With PET-OMat-S (machine-learned potential), we obtain for MnPdCo2 [P4mm] a G_H of 65.44 GPa and an isotropic Young's modulus in the Voigt–Reuss–Hill (VRH) scheme of 173.0 GPa. Calculations on Cr2Pt2SnSb [R3m] with PET-OMat-S (machine-learned potential) (remark: not the ground state) yield a G_H of 28.08 GPa, an isotropic Young's modulus in the Voigt–Reuss–Hill (VRH) scheme of 77.85 GPa, a stiffness matrix element C11 of 155.1 GPa, a stiffness matrix element C12 of 96.00 GPa, a stiffness matrix element C13 of 91.25 GPa and a stiffness matrix element C33 of 161.0 GPa. Calculations on trigonal Mo2N6TaW3 [P3m1, No. 156] (-1.6% (0001) biaxial strain) with SCAN yield a mean density of states in a window of roughly ±0.4 eV centred on E_F of 0.468 states/eV per atom. Calculations on zinc-blende GeSi [F-43m, No. 216] (+1.5% (001) biaxial strain) with PBEsol (remark: doubtful: the gap is so narrow that the bands may be inverted) yield a hole conductivity effective mass (directional harmonic mean) of 0.126 m0.